| Crystal | System | Method | Remark | Thermochemical onset at 0 K [eV] |
|---|---|---|---|---|
| gas-phase dissociative ionization e⁻ + Hf(OMe)3 → Hf(OMe)2 + OCH3⁺ (rearranged) + 2 e⁻ | - | B2GP-PLYP-D3(BJ)//ωB97X-D3(BJ) | not checked against measurements | 12.05 |
| the gas-phase dissociative ionization e⁻ + chd → C6H7 (SMILES [CH]1C=CC=CC1) + H⁺ + 2 e⁻ | parent molecule: 1,3-cyclohexadiene | CCSD(T)//ωB97X-D3(BJ) | - | 16.83 |
| the gas-phase dissociative electron attachment e⁻ + ReO2Br → ReO2 + Br⁻ | - | r2SCAN-D4//ωB97X-D3(BJ) | not checked against measurements | 0.88 |
| dipolar dissociation (DD) channel e⁻ + MgClBr → Cl⁻ + [MgBr]⁺ + e⁻ (gas phase) | - | PBE0-D3(BJ)//ωB97X-D3(BJ) | not checked against measurements | 8.77 |
| the gas-phase dissociative ionization e⁻ + HfOCl2 → HfCl2 + O⁺ + 2 e⁻ | - | r2SCAN-D4//ωB97X-D3(BJ) | not checked against measurements | 21.14 |
| electron attachment to an isolated Si2H5 molecule with dissociation into neutral SiH2 and the SiH3⁻ anion | - | PBE0-D3(BJ)//ωB97X-D3(BJ) | not checked against measurements | 1.29 |
| gas-phase dissociative attachment (e + PtBr(CO) → CO + PtBr⁻) | - | r2SCAN-D4//ωB97X-D3(BJ) | not checked against measurements; includes a large, rough spin-orbit shift | 0.68 |
| dissociative attachment of a free electron to an isolated MoH molecule to form Mo⁻ and H | - | CCSD(T)//ωB97X-D3(BJ) | not checked against measurements | 1.62 |
| reaction C6F12O(g) + e⁻ → (CF3)2CFCO(g) + C2F5⁺(g) + 2e⁻ | parent molecule: perfluoro(2-methyl-3-pentanone) | r2SCAN-D4//ωB97X-D3(BJ) | - | 12.33 |
| gas-phase dissociative ionization e⁻ + ZnEt(iPr) → Zn(iPr)⁺ + C2H5 + 2 e⁻ | - | B2GP-PLYP-D3(BJ)//ωB97X-D3(BJ) | not checked against measurements | 9.35 |
| dissociative electron capture by gaseous WF2 to give WF⁻ and atomic fluorine | - | CCSD(T)//ωB97X-D3(BJ) | not checked against measurements; a ground state's spin is unsure | 5.05 |
| the gas-phase ion-pair formation e⁻ + WO2Cl → WOCl⁺ + O⁻ + e⁻ | - | r2SCAN-D4//ωB97X-D3(BJ) | not checked against measurements | 14.31 |